First-principles data

According to the RPA on formation and cohesion (on r²SCAN's orbitals), monoclinic N4Ta2Zr (C2/m) (remark: from hcp Zr) has a formation energy by the RPA of -1.27 eV per atom.